Simulation summary

Mg on the Ti site at the (113) twin boundary in C54 TiSi2, most stable site, 1 solute per 0.72 nm² of boundary area, axes chosen so a is shortest and c longest by r²SCAN → shortest Mg-Si distance from the solute 2.60 angstrom, shortest Mg-Ti distance from the solute 3.15 angstrom, Bader charge of the Mg solute 1.59 e, Mg solute Voronoi volume 17.3 Å³